Simulation summary

The P$_\text{Si}$ defect in Si$_2$ON$_2$ (disilicon dinitride oxide) (space group Cmc2$_1$, no. 36) was studied in hybrid DFT (HSE06) (remark: this charge state isn't settled), where its nearest-neighbour P–N distance, charge state -3 equals 1.74 angstrom, its Δr(P) from the lattice site, q = -3 equals 0.57 angstrom, its nearest-neighbour P–N distance, charge state -5 equals 1.80 angstrom and its Δr(P) from the lattice site, q = -5 equals 2.39 angstrom.